DFT results

Ni4Co2AuIn3 (Pm, no. 6) by GGA-PBEsol => magnetic moment 0.40 μB per atom
Pt5Ni2 (I4/mmm, no. 139), +0.5% uniaxial deformation along [110] by HSE (remark: doubtful: the cells may be in different spin or electronic states, so their differences needn't come from the stated change) => magnetic moment 0.57 μB per atom
NaBa2Fe2N3 (C2/c, no. 15) by HSE => magnetic moment 0.00 μB per atom
MgV2O4 (R3m) by r²SCAN (remark: not the ground state) => magnetic moment 0.57 μB per atom
UAu2Si2 (P4/nmm, no. 129) by HSE (remark: not the ground state) => magnetic moment 0.60 μB per atom
HfFeSb (P63mc, no. 186) by HSE => magnetic moment 0.60 μB per atom
Gd6TaO12 (R-3, no. 148) by GGA-PBEsol => magnetic moment 2.16 μB per atom
CsErCdTe3 (Cmcm, no. 63) by HSE => magnetic moment 0.50 μB per atom
K2CuTlF6 (Fm-3m, no. 225) by r²SCAN => magnetic moment 0.04 μB per atom
SrFe2Se4 (I4/m), +0.8% biaxial strain in the (001) plane by v2-sregTM => magnetic moment 0.60 μB per atom
Co2Pd3Pt3 (Fmmm, no. 69) by HSE (remark: not the ground state) => magnetic moment 0.18 μB per atom
Mn2Fe3Co2 (Cm, no. 8), applied [010]–[001] shear of +3.6% by HSE12 => magnetic moment 2.76 μB per atom